Calculated properties

Compound  Case  Functional  Remark  Lower bound of log10 of the W2N(001)-to-SiO2 uptake-rate ratio at 150 °C  Lower bound of log10 of the W2N(001)-to-SiO2 uptake-rate ratio at 250 °C  Lower bound of log10 of the W2N(001)-to-SiO2 uptake-rate ratio at 350 °C  Upper limit of the base-10 logarithm of the uptake rate on W2N(001) relative to SiO2 at 150 °C  Upper limit of the base-10 logarithm of the uptake rate on W2N(001) relative to SiO2 at 250 °C  Upper limit of the base-10 logarithm of the uptake rate on W2N(001) relative to SiO2 at 350 °C
bare tetragonal W2N(001), of the β-Mo2N type versus amorphous SiO2 with 4.1 OH per nm²  initial uptake of RuO4 with no inhibitor, gas-phase precursor at a pressure of 10 Pa  transition-state theory on r2SCAN+rVV10 (no better than guessing on published processes)  this method missed its lab check on sticking probabilities; first steps on ideal surfaces, not a film's selectivity; one patch of a glass that a learned potential made; the limits are for a further step that takes 1 s or no time; the slab has a lower form; this approach missed its lab check on selectivity; uptake on W2N(001) may be too high  11.3  10.0  9.1  23.4  22.0  21.1